## gas-phase conversion of HfH$_2$(CH$_3$O)$_2$ to HfH$_3$(CH$_3$O) via protonolysis by H$_2$ with release of CH$_3$OH
r2SCAN-D4//ωB97X-D3(BJ) results
remark: the same calculation in ωB97M-V missed its lab check on activation energies; the saddle lies below the separated products
Δ‡H at 298 K (singlet PES, referenced to separated reactants): 127.7 kJ/mol